Crystal  Case  Method  Remark  Nuclear quadrupole coupling constant C_Q of ¹⁷O [MHz]
a-InGaZnO4 obtained at a quenching rate of 270 K ps⁻¹  O atom (bonded to 1 Ga and 3 Zn at 1.92 to 2.31 Å), quenched structure 8, no defects  r²SCAN with semicore states  such values missed their lab check; a learned potential made the glass  -2.93